Computed values

Calculations on a freestanding anatase-phase (I41/amd) TiO₂ nanosheet with (101) faces and 6 cation layers (2×1 lateral cell (39 Å²), no adsorbates, 1 substitutional Ge at Ti sites, dopants in the subsurface cation layer) with PBEsol on r2SCAN+rVV10 geometries (remark: the same calculation in r2SCAN+rVV10 missed its lab check) yield a segregation energy from the film's middle (negative if favorable) of -0.025 eV per Ge.
Calculations on an M-phase (P21/c) ZrO₂ (001) film with 6 layers of metal ions and vacuum on both sides (2×1 lateral cell (54 Å²), no adsorbates, 1 substitutional Ge at Zr sites, dopants in the subsurface cation layer) with PBEsol on r2SCAN+rVV10 geometries (remark: the same calculation in r2SCAN+rVV10 missed its lab check; the doped film is only metastable with the dopants in the middle) yield a segregation energy from the film's middle (negative if favorable) of -0.236 eV per Ge.